DFT results

Task: estimate the r²SCAN+rVV10 with HSE06 band edges result for the Fm-3m TiN(100)/Pnma MgB4(001) interface (remark: this method failed a lab check: a barrier's change between two metals on one substrate).
Answer: electron injection barrier 0.89 eV and hole injection barrier -0.22 eV